GaLi$_8$ [I4/mmm, No. 139] by DFT (r2SCAN) → formation energy -0.09 eV atom⁻¹